Simulation summary

| Formula | System | Theory | Remark | Result |
|---|---|---|---|---|
| bare (111) face of copper | inhibitor layer of tris(dimethylamino)(methyl)silane (bound by SiMe(NMe2)3 → SiC7H20N3* + ½ H2), 1.48 nm² surface unit cell | optB88-vdW//r2SCAN+rVV10 | r2SCAN+rVV10 missed its lab check on layers' densities and losses; the full layer is unfavourable at 200 °C and 100 Pa; this layer may not form | reaction energy per added molecule from 1.3 to 2 per nm² -0.25 eV; reaction energy per added molecule from 2 to 2.7 per nm² 0.25 eV |
| bare (100) face of TiN | inhibitor layer of butylsilane (bound by SiH3(nBu) → SiC4H11* + ½ H2), 1.78 nm² surface unit cell | r2SCAN+rVV10 | this method missed its lab check on layers' densities and losses; its electronic state is in doubt | reaction energy per added molecule from 2.2 to 3.4 per nm² -0.18 eV; reaction energy per added molecule from 3.4 to 3.9 per nm² -0.26 eV; reaction energy per added molecule from 3.9 to 4.5 per nm² -0.24 eV; reaction energy per added molecule from 4.5 to 5 per nm² -0.49 eV |